Compound; Space group; System; Theory; Remark; Maximum host-atom displacement Δr_max [Å]
CaSc2In9; P4/mmm; neutral native Ca interstitial, 24-atom supercell; r²SCAN; -; 2.571
CaPt3B; P-6m2; neutral O interstitial, 30-atom supercell; r²SCAN; -; 0.613
silicon dioxide; Cmc21; neutral native O interstitial, 24-atom supercell; HSE; -; 1.076
iron(II) pyrophosphate; P21/c; neutral native O interstitial, 44-atom supercell; r²SCAN; -; 1.386
Nb5B2As; Fmmm; neutral native B interstitial, 32-atom supercell; r²SCAN; -; 0.550
YAg6Al4; P-6m2; neutral native Ag interstitial, 33-atom supercell; r²SCAN; -; 1.287
Ag9Cu; Pmmm; neutral B interstitial, 40-atom supercell; r²SCAN; -; 0.240
Co3NiAl4; P4/mmm; neutral O interstitial, 32-atom supercell; r²SCAN; -; 0.250
Hf2ZrS4Se2; P-3m1; neutral Zr interstitial, 36-atom cell; r2SCAN+D3(BJ); -; 0.133
ordered LaNi2In0.5Ga1.5; P-4m2; neutral native La interstitial, 30-atom supercell; r²SCAN; -; 1.691
La4NP2Bi; Cmcm; neutral La vacancy (next to 2 N), 32-atom supercell; r²SCAN; -; 0.932
Y8Ge3SbTe4; R-3m; neutral N interstitial, 32-atom cell; r²SCAN; -; 0.423
La2Ni3AuAs4; P-4m2; neutral H interstitial, 30-atom cell; r²SCAN; -; 0.463
MnPt4PdAs; P4/mmm; neutral native Pd interstitial, 28-atom supercell; r²SCAN; -; 0.113
Sr2CoPtN; P4/mmm; neutral Sr vacancy, 30-atom supercell; r²SCAN; -; 0.538
HfRh6Ga; P4/mmm; neutral O interstitial, 32-atom cell; r²SCAN; -; 0.167
Ba2TiSnO6; Fm-3m; neutral Cu interstitial, 30-atom supercell; GGA-PBEsol; -; 0.453
YPd9In2; P4/mmm; neutral N interstitial, 24-atom supercell; r²SCAN; -; 0.116
MoCoNi2; I4/mmm; neutral H interstitial, 36-atom supercell; r²SCAN; -; 0.048
Bi5SbTe9; P3m1; neutral native Sb interstitial, 45-atom supercell; r2SCAN+D3(BJ); -; 0.461
MnAt2; C2/m; neutral native Mn interstitial, 36-atom supercell; r2SCAN+rVV10; -; 0.269
SrLaAg10; Pmmm; neutral La interstitial, 24-atom cell; r²SCAN; -; 1.395
Cr2Ta2C3; P-1; neutral native Cr interstitial, 35-atom supercell; r²SCAN; -; 0.146
MoVS2Se2; P-6m2; neutral Mo on the Se site, 24-atom supercell; r2SCAN+rVV10; doubtful; 0.190
Al7As6Sb; R3m; neutral H interstitial, 42-atom supercell; r²SCAN; -; 0.393
Y3Si4; Cmcm; neutral native Y interstitial, 28-atom supercell; r²SCAN; -; 1.973
Zr2MoB6; P6/mmm; neutral B interstitial, 27-atom cell; r²SCAN; -; 0.308
Hf2CoCu3Al2; P3m1; neutral native Al interstitial, 32-atom supercell; r²SCAN; -; 1.758
SrAs2S4; P1; neutral Cu interstitial, 35-atom cell; r²SCAN; -; 0.520
PBr5; Pbcm; neutral O interstitial, 48-atom cell; GGA-PBEsol; -; 0.387
Ba2BiNbO6; R3; neutral Nb interstitial, 30-atom cell; GGA-PBEsol; -; 1.186
V2SiN2S2; P-6m2; neutral native Si interstitial, 28-atom supercell; r²SCAN; -; 0.546